DFT results

With r2SCAN, we obtain for tetragonal BaTe₂ in I4/mcm a net magnetization of 0.0 μB/atom.
With r2SCAN+rVV10 with HSE06 band edges, we obtain for PdSe2 on MoO3 (remark: unreliable, as it has next to no gap; this method failed a lab check: barrier for holes) a valence band offset of MoO₃ with respect to PdSe₂ of -2.23 eV.